{"compound": "Ba4PdTe3", "space_group": "#229", "method": "r2SCAN", "ion-clamped dielectric constant": 11.26}
{"compound": "DyLiO4Si", "space_group": "#62", "method": "r2SCAN", "ion-clamped dielectric constant": 3.02, "frequency of the lowest-lying optical mode [cm⁻¹]": -42, "frequency of the highest optical mode at the Γ point (LO–TO splitting included) [cm⁻¹]": 1069}
{"compound": "3C-GaP", "measured": "electronic permittivity 9.1 (optical dielectric constant)", "method": "r2SCAN", "ion-clamped dielectric constant": 9.36, "lowest zone-centre optical mode frequency [cm⁻¹]": 360, "frequency of the highest optical mode at the Γ point (LO–TO splitting included) [cm⁻¹]": 397}
{"compound": "ClO4Ta", "space_group": "#3", "method": "r2SCAN", "ion-clamped dielectric constant": 4.07}
{"compound": "NaSc(SO4)2", "space_group": "C2/m", "method": "r2SCAN", "ion-clamped dielectric constant": 2.66}
{"compound": "Be2F6Zn", "space_group": "#5", "method": "r2SCAN", "ion-clamped dielectric constant": 1.88, "lowest zone-centre optical mode frequency [cm⁻¹]": 80, "frequency of the highest optical mode at the Γ point (LO–TO splitting included) [cm⁻¹]": 965, "total width of the hyperbolic bands [cm⁻¹]": 319}
{"compound": "CdLiO4V", "space_group": "#63", "method": "r2SCAN", "ion-clamped dielectric constant": 3.82, "lowest zone-centre optical mode frequency [cm⁻¹]": 98, "frequency of the highest optical mode at the Γ point (LO–TO splitting included) [cm⁻¹]": 938, "wavenumber of the lowest infrared-active vibration [cm⁻¹]": 101, "static birefringence": 0.50}
{"compound": "ZrSnO4", "space_group": "Pnc2", "method": "r2SCAN", "ion-clamped dielectric constant": 4.42, "lowest zone-centre optical mode frequency [cm⁻¹]": 128, "frequency of the highest optical mode at the Γ point (LO–TO splitting included) [cm⁻¹]": 770, "average frequency ω_avg of the polar lattice vibrations [cm⁻¹]": 237}